## Sr2MgNi3Ge4 in P-4m2
r²SCAN results
width of the hyperbolic frequency range: 0.00 eV
average imaginary part of the interband relative permittivity (800–2500 nm): 30

## tetragonal Sr<sub>2</sub>Pd<sub>4</sub>AuGa<sub>3</sub> in P-4m2
r²SCAN results
volume-normalized absorption cross section of a small nanosphere in water (400–700 nm): 30 μm²/μm³
volume-normalized absorption cross section of a small nanosphere in water (700–1350 nm): 4.6 μm²/μm³

## cubic Ta<sub>4</sub>C<sub>3</sub>N in Pm-3m
r²SCAN results
Re(ε) at 633 nm: -19
ε<sub>2</sub> at 633 nm: 8.1

## tetragonal Rh<sub>2</sub>FeIn in P4/mmm
r²SCAN results
volume dependence of the magnetic moment, ∂ln m/∂ln V: 0.45
bulk modulus under hydrostatic loading: 187 GPa

## trigonal Rb<sub>3</sub>PbGe<sub>2</sub>Cl<sub>9</sub> in P-3m1
r²SCAN results
r2SCAN gap without SOC: 1.27 eV

## orthorhombic La<sub>2</sub>PtCuSi<sub>4</sub> in Amm2
r²SCAN results
width of the hyperbolic frequency range: 0.00 eV
average imaginary part of the interband relative permittivity (800–2500 nm): 38

## monoclinic SrZn<sub>2</sub>Sn<sub>2</sub> in P2<sub>1</sub>/m
r²SCAN results
N_4d(E<sub>F</sub>) of Sr in states/(eV·Sr atom): 0.14
N_3d(E<sub>F</sub>) of Zn in states/(eV·Zn atom): 0.006
N_5s(E<sub>F</sub>) of Sn in states/(eV·Sn atom): 0.035
N_5p(E<sub>F</sub>) of Sn in states/(eV·Sn atom): 0.26

## hexagonal Cr<sub>2</sub>As in P-62m
r²SCAN results
R at λ = 450 nm: 44 %
R at λ = 550 nm: 45 %
R at λ = 633 nm: 44 %
R at λ = 650 nm: 44 %

## orthorhombic Rh<sub>5</sub>PdGa<sub>6</sub> in Immm
r²SCAN results
volume per atom: 14 Å^3/atom

## orthorhombic Cu<sub>6</sub>InGa in Pmm2
r²SCAN results
44 component of the elastic stiffness tensor in Voigt notation: 42.9 GPa
55 component of the elastic stiffness tensor in Voigt notation: 40.8 GPa
66 component of the elastic stiffness tensor in Voigt notation: 56.0 GPa

## hexagonal TiMnP in P-62m
r²SCAN results
ρ × λ (worst axis): 30.5 ×10⁻¹⁶ Ω m²
spin polarization of the current: -34 %

## Cu2ScCrO4 in P-3m1
r2SCAN+U results
CBM effective mass: 1.10 m_0